transition-state theory on ωB97M-V//r2SCAN+rVV10 predicts that the reaction Mo(cht)(CO)3 → Mo(cht)(CO)2* + CO (Mo(cht)(CO)3 = tricarbonyl(cycloheptatriene)molybdenum) on amorphous Al2O3 with 7.2×10¹⁴ OH/cm² (in-plane cell area 1.11 nm², pressure of the gas 10 Pa) (remark: r2SCAN+rVV10 missed its lab check on sticking probabilities; one patch of a glass that a learned potential made; the slab has a lower form) has a kB T² d ln k/dT for the reaction from the adsorbed state at 250 °C of 1.33 eV, a base-10 logarithm of the unimolecular rate constant from the adsorbed state in s⁻¹ at 250 °C of 0.0, a log kb (base 10, backward reaction, s⁻¹) at 250 °C of 4.4 and a log10 of the probability of reaction per gas-surface collision at 250 °C of -8.8.

r2SCAN+rVV10 predicts that an unsupported (101) slab of rutile GeO2 (space group P42/mnm) containing 6 cation layers (2×1 surface unit cell, area 46 Å², HCl adsorbed on both sides, 2 on each) (remark: not checked against measurements) has a surface formation energy (mean of both faces, relative to the crystal and free HCl at 0 K) of 0.86 J m⁻², a total energy referenced to the bulk P42/mnm rutile phase and isolated HCl molecules (T = 0 K) of 208.3 meV per cation and an adsorption energy per HCl relative to the bare film (negative if favorable) of -1.735 eV.